B3LYP-D4/C-PCM gives the aqueous cleavage of the Sn-O bond of Sn(CH3)(OH)2-OSn(OH)2CH3 (a cluster model of a tin-oxo resist) by oxalic acid (pathway with the entering group first bound to the metal, at 1 M etchant with 3 more explicit waters) (remark: this method missed its lab check; the metal has fewer neighbors than in many solids, so may react far more easily than its film; the metal may hold too few waters; ωB97M-V's barriers on metals are below measured ones; forms with a further bridge, which can be much lower, were left out) a Gibbs energy rise at 25 °C (between the two points that set ωB97M-V's barrier) of 32.1 kJ/mol. r²SCAN with HSE06 band edges gives As_{Zr} in zirconium oxide [Pca21, No. 29] (remark: this method missed its lab check on levels) a zero phonon line (hole capture at charge 0) of 2.85 eV, a relaxation energy (hole capture at charge 0) of 1.69 eV, a mean phonon energy (hole capture at charge 0) of 42 meV, a lower bound on the Huang Rhys factor (hole capture at charge 0) of 40.0, a classical barrier to nonradiative capture (hole capture at charge 0) of 0.20 eV and an emission width at 300 K (hole capture at charge 0) of 0.77 eV. LC-ωPBE-D3(BJ)/SMD//B3LYP-D4 gives the H3PO4-assisted reaction of H2O with Si(SiH3)3-H (Si cluster model) that breaks the Si–H bond in aqueous solution (3 additional explicit water molecules, 1 M etchant, direct pathway without adduct formation) (remark: this method missed its lab check) a Gibbs energy of the reactant complex relative to the separated reactants (25 °C) of 23.8 kJ/mol, a Gibbs energy of the transition state relative to the separated reactants (Si-O forms, Si-H breaks and 4 H transfers, 25 °C) of 144.3 kJ/mol and a Gibbs energy of the product complex relative to the separated reactants (25 °C) of -10.9 kJ/mol. PBEsol on rescaled r²SCAN geometries gives a free-standing (100) slab, 0.51 nm thick, of nickel monosilicide [Pnma, No. 62] (8 atomic layers thick, terminated on each side by Si 0.87 Å above the next Ni plane before relaxation, current in the [010] direction at 300 K) (remark: not checked against measurements) a ballistic conductance per width of 6.16 G₀/nm, a ballistic conductance per cross-sectional area of 0.935 ×10¹⁵ S/m², a ratio to the bulk's ballistic conductance per area of 1.62 and a ratio to the bulk's conductivity (at the same constant relaxation time) of 1.19. DFT-r2SCAN gives an extra hydrogen atom in an interstitial position near the (001) Si/SiO2 boundary (atomistic model 2) (bonded to 2 Si (charge +1) or 1 Si (charge -1), 0.1 Å into Si from interface 2) (remark: one site in one model; one charge is only metastable; the same calculation in HSE06 missed its lab check) a transition level above valence band of Si (0/-1) of 0.91 eV. ωB97M-V without VV10//ωB97X-D3(BJ) predicts that gaseous Ru(PhEt)(dmbd) (name: (2,3-dimethylbutadiene)(ethylbenzene)ruthenium) (remark: not checked against measurements) has a mean static electronic polarizability of 28.3 Å³. optB88-vdW//r²SCAN+rVV10 gives the reaction O-H* + PH3 → O-PH2* + H2 on amorphous Al2O3 with 7.2×10¹⁴ OH/cm² (lateral cell area: 1.11 nm²) (remark: not checked against measurements; one patch of a glass that a learned potential made; other bonds change too; the slab has a lower form) a reaction energy (from the separated reactants to the adsorbed products) of -0.26 eV, a reaction energy (from the separated reactants to the separated products) of -0.17 eV and a desorption energy of the gaseous product of 0.08 eV. PBE0-D3(BJ)//ωB97X-D3(BJ) predicts that the product complex for the gas-phase ligand-exchange reaction AlH(CH3)2 + SiH2Cl2 → Al(CH3)2Cl + SiH3Cl (total electron spin 0) (remark: not checked against measurements) has an enthalpy at 298 K relative to the separated reactants of -112.5 kJ/mol. r²SCAN + Landauer transport predicts that Co substituting for Si at the Σ5 (310)[001] symmetric tilt grain boundary in fluorite CoSi2 (1.12 at/nm² of solute) (remark: this method missed its lab check on pure metals' clean boundaries; a lower structure may exist; may not be converged) has a specific resistance added to the clean boundary's of 0.020 fΩ m², a specific resistance of 2.38 fΩ m², a mean electron reflection probability of 65.4 % and a Landauer conductance per area of 0.2751 ×10¹⁵ S/m². harmonic transition-state theory on RPBE//rev-vdW-DF2 predicts that the reaction RhH(PF3)2* → Rh(PF3)2* + H* on Si-terminated MnP-type RhSi(011) (axes b < a < c) has a log10 of the forward rate constant in s⁻¹ (200 °C) of 9.6, a log10 of the forward rate constant in s⁻¹ (300 °C) of 10.3, a log10 of the forward rate constant in s⁻¹ (400 °C) of 10.8 and a log10 of the backward rate constant in s⁻¹ (300 °C, per site at unit coverages) of 11.6. transition-state theory on HSE06-D3(BJ)//r²SCAN+rVV10 predicts that (cyclopentadienyl)tris(dimethylamido)hafnium adsorbed on Cu native-oxide surrogate, Cu2O(100) with 5.6 bridging OH per square nanometer (lateral cell area: 1.43 nm²) (remark: not checked against measurements) has a Arrhenius activation energy of molecular desorption (250 °C) of 1.25 eV, a log10 of the rate constant of molecular desorption in s⁻¹ (150 °C) of 4.7, a log10 of the rate constant of molecular desorption in s⁻¹ (250 °C) of 7.6, a log10 of the rate constant of molecular desorption in s⁻¹ (350 °C) of 9.5 and a log10 of the rate constant of molecular desorption in s⁻¹ (450 °C) of 10.8. r²SCAN + transition-state theory predicts that V_O defect in amorphous In-Ga-Zn oxide, In/Ga/Zn = 2/1/3 (number of atoms: 162, sample index: 6) (remark: a learned potential made the glass; not checked against measurements) has an activation energy of the defect's diffusivity (charge +2, 100 to 400 °C) of 1.10 eV and a log10 of the diffusivity's Arrhenius prefactor in cm²/s (charge +2, 100 to 400 °C) of -1.7.